First-principles data

* double perovskite WZnBa₂O₆: HSE06 theoretical lowest direct band-gap energy E_dir 4.508 eV, median energy of optical excitations 9.715 eV
* wurtzite BeSe: TPSSh theoretical lowest direct band-gap energy E_dir 4.931 eV [measured: BeSe (zincblende, F-43m): smallest direct gap = 5.5 eV (direct gap at zone centre)]